Computed values

At the DFT-PBE level, the (110) fcc cobalt surface (film 5.0 angstroms in thickness) shows a mean distance to the nearest neighbour of 2.399 Å, a distance between the film's outermost nuclei of 3.450 Å and a shortest distance between two atoms of 2.399 Å. According to DFT-PBEsol, the (010) Mg3Zn2O5 surface in Immm, orthorhombic (film 8.5 angstroms in thickness) has a mean distance to the nearest neighbour of 2.101 Å, a distance between the film's outermost nuclei of 6.456 Å and a shortest distance between two atoms of 2.077 Å. At the DFT-PBEsol level, the (10-10) hexagonal zinc(II) selenide surface (film 10.3 angstroms in thickness) shows a mean distance to the nearest neighbour of 2.392 Å, a distance between the film's outermost nuclei of 8.468 Å and a shortest distance between two atoms of 2.326 Å. According to DFT-PBEsol, the (010) surface of GaAlNP in Cm (8.7 Å film) has a mean distance to the nearest neighbour of 1.999 Å, a distance between the film's outermost nuclei of 7.947 Å and a shortest distance between two atoms of 1.817 Å. According to PBE+D3(BJ), a 2D sheet of pentascandium octachloride in C2/m, monoclinic (2-layer) has a mean distance to the nearest neighbour of 2.530 Å, a height between the outermost atoms of 12.01 Å and a mean spacing of the layers of 6.664 Å. According to DFT-PBEsol, the (100) ZrPtGe2 surface in Pmn2_1, orthorhombic (film 4.1 angstroms in thickness) has a mean distance to the nearest neighbour of 2.623 Å, a distance between the film's outermost nuclei of 2.898 Å and a shortest distance between two atoms of 2.589 Å. At the PBE+D3(BJ) level, a 2D sheet of CdI2-type hafnium diselenide (3-layer) shows a mean distance to the nearest neighbour of 2.668 Å, a height between the outermost atoms of 15.35 Å and a mean spacing of the layers of 6.089 Å. According to PBE+D3(BJ), a 2D sheet of arsenic selenide in P2_1/c, monoclinic (3-layer) has a mean distance to the nearest neighbour of 2.432 Å, a height between the outermost atoms of 12.91 Å and a mean spacing of the layers of 4.869 Å. According to DFT-PBEsol, the (010) CdAs surface in Pbca, orthorhombic (film 7.8 angstroms in thickness) has a mean distance to the nearest neighbour of 2.550 Å, a distance between the film's outermost nuclei of 5.487 Å and a shortest distance between two atoms of 2.476 Å. At the DFT-PBEsol level, the (100) Co6Pd surface in C2/m, monoclinic (film 11.7 angstroms in thickness) shows a mean distance to the nearest neighbour of 2.375 Å, a distance between the film's outermost nuclei of 11.05 Å and a shortest distance between two atoms of 2.263 Å. According to DFT-PBE, the (010) Hf2TiCN2 surface in Imm2, orthorhombic (film 6.8 angstroms in thickness) has a mean distance to the nearest neighbour of 2.176 Å, a distance between the film's outermost nuclei of 4.607 Å and a shortest distance between two atoms of 2.078 Å. According to DFT-r2SCAN, the (11-20) surface of SnGeSSe in R3m (4.0 Å film) has a mean distance to the nearest neighbour of 2.540 Å, a distance between the film's outermost nuclei of 2.118 Å and a shortest distance between two atoms of 2.521 Å. At the PBE+D3(BJ) level, a 2D sheet of BiSbI6 in R3, rhombohedral (2-layer) shows a mean distance to the nearest neighbour of 3.044 Å, a height between the outermost atoms of 10.49 Å and a mean spacing of the layers of 6.890 Å. At the DFT-PBE level, a (11-20)-cut slab of PtNiAl3 (≈8 Å thick, Al → Ru substitution at the outermost Al sites) shows a mean distance to the nearest neighbour of 2.427 Å, a height between the outermost atoms of 6.202 Å and a distance from a replaced site to the nearest atom of the rest of the film of 2.427 Å. At the DFT-PBE level, the (11-20) surface of AlCu in R-3m (5.6 Å film) shows a mean distance to the nearest neighbour of 2.503 Å, a distance between the film's outermost nuclei of 4.014 Å and a shortest distance between two atoms of 2.473 Å. According to DFT-PBEsol, the (100) surface of InAl2PAs2 in I-4m2 (4.1 Å film) has a mean distance to the nearest neighbour of 2.393 Å, a distance between the film's outermost nuclei of 2.750 Å and a shortest distance between two atoms of 2.285 Å.